Computed values

r2SCAN+rVV10 run on cubic Ti₃Sn (No. 221) finished: mass density = 5.97 g cm⁻³, E_hull (compound itself excluded from the hull) = 41 meV atom⁻¹, atomization energy per atom = 4.88 eV atom⁻¹, density of states at the Fermi energy = 0.85 per eV per atom; vs observed: Ti3Sn (P63/mmc): density = 6 g/cm³